According to r²SCAN, monoclinic Li2CePmSe4 in P2/m, No. 10 has an effective mass of electrons of 0.59 m_0.
According to r²SCAN, rhombohedral Cs2Mg(SeO3)2 in R-3m, No. 166 has an effective mass of electrons of 2.60 m_0.
At the r2SCAN+rVV10 level, K3PaSe4 in Cmmm shows an effective mass of electrons of 9.00 m_0.
At the r²SCAN level, orthorhombic Ca2MgCrN4 in Pmn21, No. 31 shows an effective mass of electrons of 3.70 m_0.
At the r²SCAN level, monoclinic FrF5 in C2/c, No. 15 shows an effective mass of electrons of 1.10 m_0.
At the r²SCAN level, LaIrO3 in Pnma shows an effective mass of electrons of 2.90 m_0.
At the r²SCAN level, Nb3Cl7 in Cmce shows an effective mass of electrons of 17.00 m_0.
At the r²SCAN level, monoclinic PbTh(AsO4)2 in C2/m, No. 12 shows an effective mass of electrons of 1.00 m_0.
At the r2SCAN+rVV10 level, cubic K3SeF in Pm-3m, No. 221 shows an effective mass of electrons of 0.32 m_0.
According to r2SCAN+U+rVV10, monoclinic TlMnAuCl6 in C2, No. 5 has an effective mass of electrons of 2.10 m_0.
According to r2SCAN+rVV10, Cs3HgCl5 in Pnma has an effective mass of electrons of 0.83 m_0.
At the r²SCAN level, fergusonite lanthanum orthoniobate shows an effective mass of electrons of 1.80 m_0.
According to r²SCAN, triclinic K2AgPbF8 in P-1, No. 2 has an effective mass of electrons of 8.70 m_0.
At the r2SCAN+rVV10 level, monoclinic FrNbS4 in C2/c, No. 15 shows an effective mass of electrons of 1.10 m_0.
At the r2SCAN+rVV10 level, orthorhombic Ca3BiTe in Cmce, No. 64 shows an effective mass of electrons of 0.68 m_0.
According to r²SCAN, monoclinic Ag2PdO2 in C2/m, No. 12 has an effective mass of electrons of 0.74 m_0.
According to r2SCAN+rVV10, trigonal La2SnCl2 in P-3m1, No. 164 has an effective mass of electrons of 0.46 m_0.
At the r2SCAN+U+rVV10 level, monoclinic Ni(NH3)2C2O4 in C2/c, No. 15 shows an effective mass of electrons of 4.50 m_0.
According to r2SCAN+U, triclinic NdVO3 in P-1, No. 2 has an effective mass of electrons of 13.00 m_0.
According to r²SCAN, tetragonal KAuF4 (potassium tetrafluoroaurate(III)) in I4/mcm, No. 140 has an effective mass of electrons of 4.70 m_0.
At the r2SCAN+rVV10 level, orthorhombic FrYCdS3 in Cmcm, No. 63 shows an effective mass of electrons of 0.43 m_0.
At the r²SCAN level, tetragonal zirconium oxide shows an effective mass of electrons of 0.89 m_0.
At the r²SCAN level, AgScS2 in P3m1 shows an effective mass of electrons of 1.00 m_0.
According to r²SCAN, trigonal Bi2O3 (bismuth trioxide) in P-3m1, No. 164 has an effective mass of electrons of 0.31 m_0.
According to r2SCAN+rVV10, CsLuCdTe3 in Cmcm has an effective mass of electrons of 0.46 m_0.
At the r²SCAN level, orthorhombic ErYMgS4 in Imma, No. 74 shows an effective mass of electrons of 0.48 m_0.
According to r²SCAN, monoclinic CaScH5 in C2/c, No. 15 has an effective mass of electrons of 1.70 m_0.
At the r²SCAN level, monoclinic RbP2IO8 in C2/m, No. 12 shows an effective mass of electrons of 1.10 m_0.
At the r²SCAN level, NaBaCuF6 in P312 shows an effective mass of electrons of 35.00 m_0.
At the r2SCAN+rVV10 level, K2LiCuCl6 in P21/c shows an effective mass of electrons of 8.20 m_0.
According to r2SCAN+rVV10, trigonal Li2ThBr6 in P-31m, No. 162 has an effective mass of electrons of 34.00 m_0.
According to r²SCAN, monoclinic Na3PaGe2S6 in C2/m, No. 12 has an effective mass of electrons of 47.00 m_0.